Computed values

single Cu adatom on the Ru_0.75Ga_0.25 top layer of Ru(0001); transition-state theory on r2SCAN+rVV10 with PBEsol's prefactor (remark: not checked against measurements; the slab's magnetism may be an artefact; the added element's arrangement is assumed); adatom hop rate per path along the easy diffusion direction at 25 °C: 5.9e+06 s⁻¹; adatom hop rate per path along the easy diffusion direction at 100 °C: 7.4e+07 s⁻¹; adatom hop rate per path along the easy diffusion direction at 250 °C: 1.3e+09 s⁻¹; adatom hop rate per path along the easy diffusion direction at 400 °C: 6.5e+09 s⁻¹
H-adsorbed TiN(100) (θ = 11.2 H/nm², initially adsorbate-free surface), 0.71 nm² cell; r2SCAN+rVV10 (remark: a rebuilt layer, which a real surface needn't reach; from a provisional projection); mean ICOHP of the intact N–Ti back bonds before modification, for surface N bonded to 2 H of the added atoms: -3.39 eV; avg. ICOHP (N–Ti back bonds, intact), after modification, surface N bound to 2 added H: -3.21 eV